Computed values

RbLaAu4O8 [No. 82] (-3.6% (001) biaxial strain) was studied in MACE-MPA-0 (machine-learned potential), where its energy relative to the unstrained cell equals 17.12 meV/atom and its mean in-plane stress, positive in tension equals -5.246 GPa.
Within GGA-PBEsol, BaFe2PbO6 [P4/mmm] (-2.4% biaxial strain in the (001) plane) (remark: doubtful) is found to have an energy relative to the unstrained cell of 12.22 meV/atom.
Within SevenNet-l3i5 (machine-learned potential), BaSrHf2O6 [No. 123] ([001], [110] shear strain component = +4.5%) is found to have an energy relative to the unstrained cell of 7.567 meV/atom and a shear stress of 3.719 GPa.
GeSi5N8 [No. 6] (-4.5% (001) biaxial strain, out-of-plane dimension fixed) was studied in PET-MAD-S 1.6 (machine-learned potential), where its energy relative to the unstrained cell equals 80.77 meV/atom and its mean in-plane stress, positive in tension equals -29.31 GPa.
rutile (TiO2) (uniaxial strain ε = -1% along [100]) was studied in Buckingham (force field), where its energy relative to the unstrained cell equals 0.483 meV/atom and its uniaxial stress, positive in tension equals -1.514 GPa.
Fe5Co6Pt [Pmmm] (+3.6% shear strain between [100] and [001]) was studied in PET-OMat-S (machine-learned potential), where its energy relative to the unstrained cell equals 5.964 meV/atom and its shear stress equals 4.501 GPa.
Within PET-OMAD-S+D3(BJ) (machine-learned potential), CsSrCl3 [No. 8] (uniaxial strain ε = -1.5% along [100]) (remark: doubtful) is found to have an energy relative to the unstrained cell of 0.452 meV/atom and a uniaxial stress, positive in tension of -0.289 GPa.
Within PBE+D3(BJ), Hg3S2Te [No. 5] (+3.6% (100) biaxial strain, out-of-plane dimension fixed) is found to have an energy relative to the unstrained cell of 10.36 meV/atom and a mean in-plane stress, positive in tension of 1.494 GPa.